DFT results

| compound | method | interfacial energy γ [J m-2] |
|---|---|---|
| Cr3Si on Ge(110) | r2SCAN | 1.71 |
| Re contact on AlAs (001) | r2SCAN | 1.71 |